Computed values

At the r2SCAN+rVV10 level, Sb3Te2 in R-3m, rhombohedral shows an E_form of -0.05 eV per atom.

According to r²SCAN, MgHg3Te4 in P-43m, cubic has a total magnetic moment per atom of 0.00 μB/atom.